{"formula": "methylated amorphous SiO2 (a model of SiOCH), with 2.8 Si-CH3 and 1.4 OH per nm²", "case": "reaction CH3O3S* + H2 → MeSO3H + H* at a full inhibitor layer of methanesulfonic acid (bound by MeSO3H + OH* → CH3SO3* + H2O; 0.7 per nm²), 1.45 nm² cell, gas at 10 Pa", "xc": "transition-state theory on r2SCAN+rVV10", "remark": "this method missed its lab check on layers' densities and losses; one patch of a glass that a learned potential made; the slab may have a lower form", "log10 of the net rate per site in s⁻¹ at 150 °C, ignoring competing reactions": -19.7, "log10 of the net rate per site in s⁻¹ at 250 °C, ignoring competing reactions": -15.6, "log10 of the net rate per site in s⁻¹ at 350 °C, ignoring competing reactions": -12.8, "log10 of the net rate per site in s⁻¹ at 450 °C, ignoring competing reactions": -10.7}
{"formula": "amorphous Si3N4 with 4.3 NH2 and 4.3 NH per nm²", "case": "reaction N-[C2H6ClSi]* + MoCl5 → N-MoCl4* + [C2H6ClSi]Cl at a full inhibitor layer of dichlorodimethylsilane (bound by SiMe2Cl2 + H* → SiC2H6Cl* + HCl; 2.6 per nm²), 1.16 nm² cell, gas at 10 Pa", "xc": "transition-state theory on r2SCAN+rVV10", "remark": "not checked against measurements; from a constrained structure, not a true saddle; its edge-sharing tetrahedra may be unusually reactive; its electronic state is in doubt; one patch of a glass that a learned potential made; the final products' energy is unknown; the slab has a lower form; with estimated vibrations", "log10 of the net rate per site in s⁻¹ at 250 °C, ignoring competing reactions": -31.8, "log10 of the net rate per site in s⁻¹ at 400 °C, ignoring competing reactions": -25.2, "log10 of the net rate per site in s⁻¹ at 550 °C, ignoring competing reactions": -20.9}